DFT results

Q: What does HISS give for zinc substituting for hafnium near the interface of amorphous HfO$_2$ on amorphous InGa$_3$Zn$_2$O$_8$ (interface 2, depth 0.9 Å into a-HfO$_2$, 6 oxygen neighbors) (remark: one site in one model; a metastable level in HSE06; involves a charge at which the stack's own anions bond to each other; the same calculation in HSE06 missed its lab check)?
A: The E(0/-1) − E$_V$, with E$_V$ of amorphous InGa$_3$Zn$_2$O$_8$ is 2.71 eV.

Q: What does HSE06 give for nitrogen substituting for oxygen near the interface of amorphous Al$_2$O$_3$ on amorphous InGa$_3$Zn$_2$O$_8$ (1.2 Å from interface 1 in a-Al$_2$O$_3$, coordinated by 2 Al and 1 Ga) (remark: one site in one model; includes a wider rearrangement of the stack; not converged with the cell's size; an unsure charge correction; this method missed its lab check)?
A: The E(+5/+4) − E$_V$, with E$_V$ of amorphous InGa$_3$Zn$_2$O$_8$ is 1.15 eV, the separation between the amorphous InGa$_3$Zn$_2$O$_8$ conduction-band edge and the +5/+4 trap level, E$_C$ − E$_t$ is 1.72 eV, the E(+5/+4) − E$_V$, with E$_V$ of amorphous Al$_2$O$_3$ is 0.86 eV, the separation between the amorphous Al$_2$O$_3$ conduction-band edge and the +5/+4 trap level, E$_C$ − E$_t$ is 4.57 eV, the E(+4/+1) − E$_V$, with E$_V$ of amorphous InGa$_3$Zn$_2$O$_8$ is 1.50 eV and the separation between the amorphous InGa$_3$Zn$_2$O$_8$ conduction-band edge and the +4/+1 trap level, E$_C$ − E$_t$ is 1.36 eV.